According to r2SCAN, the (012) facet of Cr$_{8}$O$_{21}$ (space group P-1) has an E$_{ads}$ of intact CH$_{4}$ with the calculation's own functional of -0.16 eV.